First-principles data

crystal; space group; system; functional; remark; result
bond cleavage in MoO(OH)Cl* yielding Mo(OH)Cl* and O* on the Mo/N-terminated (001) facet of β-phase Mo2N; -; -; rev-vdW-DF2; -; "d_TS(Mo-O), breaking bond 3.50 Å; ν_imag of the transition state (magnitude, slab frozen) 103 cm^-1; Bader charge on the adsorbate in the transition state (net) -1.39 e; zero-point energy contribution to the forward activation barrier -0.02 eV"
NiAl; Pm-3m; step along [010] on the Al-terminated (100) surface, unreconstructed monolayer-high step on vicinal (301) with 8.6 Å wide terraces, second most favorable edge termination in PBEsol at the midpoint of the chemical potential range, 6-fold Al as its least coordinated atom, 0.5 extra Al atoms per step repeat over bulk plus terraces; GGA-PBEsol; may include a rearrangement that the flat terrace's cell can't make; drop in ledge energy per repeat length on geometry optimization 106 meV
porous OSG (SiCOH) with CH3/Si = 2/3 (Si27C18O45H54 cell); -; reaction Si-CH3 + HF → Si-F + CH4 of one molecule with one Si-CH3 bond, representative scissile bond of 1.83 Å, attacked Si center bearing 3 O and 1 C, departing C bearing 3 H and 1 Si, angled 110°, 110° and 112° from that bond; r2SCAN+rVV10; "not checked against measurements; the glass is a bond-switching model"; pre-reaction complex (PRC) formation energy from the free gas molecule and the empty glass host -0.44 eV
c-In2O3; -; vanadium substitutional on indium, In site in a shell of 6 O, mean radius 2.19 Å, charge states +1 and 0 with net moments of 1 μB and 2 μB respectively; r²SCAN; "one charge would lose its carrier to a band; from an extrapolated curve; such values missed their lab check"; "Franck–Condon shift d_FC in charge state 0, from the geometry of charge state +1 0.73 eV; S_HR in charge state 0, from the geometry of charge state +1 15"
Ru in the symmetric tilt Σ3(111)/[1-10] GB of fcc Cu; -; 0.66 nm² per solute atom; r²SCAN; only its sign was checked against measurements; "free-surface minus interface segregation energy per solute atom (Rice-Wang, negative = embrittling), with the most stable site on either fracture surface 0.09 eV; ΔW_sep (solute at its lowest-energy fracture-surface site) 0.02 J/m2"
non-crystalline SiO2 with 4.1 surface OH groups per square nanometer; -; "reaction [C7H18NO2Si]* + Ru(tmm)(CO)3 → [C7H18NO2Si]Ru(tmm)(CO)2* + CO (Ru(tmm)(CO)3 = tricarbonyl(trimethylenemethane)ruthenium) at a full inhibitor layer of (3-aminopropyl)triethoxysilane (bound by APTES + H* → SiC7H18NO2* + C2H6O; 1.4 per nm²), less one molecule per cell,, A = 1.45 nm² per cell"; HSE06-D3(BJ)//r2SCAN+rVV10; "not checked against measurements; one patch of a glass that a learned potential made; the slab has a lower form"; "reaction energy before product desorption, relative to the separated reactants 0.34 eV; ΔE_rxn (separated reactants → separated products) 0.62 eV"
Σ13 CSL boundary in fcc Al (symmetric tilt, (320) plane, [001] axis); -; -; r2SCAN + Landauer transport; this method missed its lab check; "resistance-area product 0.412 fΩ m²; mean electron reflectance 36.4 %; area-normalized Landauer conductance 0.8825 ×10¹⁵ S/m²"
Y4PdGa12; Im-3m; r²SCAN geometry; r2SCAN + SOC; -; ρ₀λ product (constant mean free path approximation) 26.7 ×10⁻¹⁶ Ω m²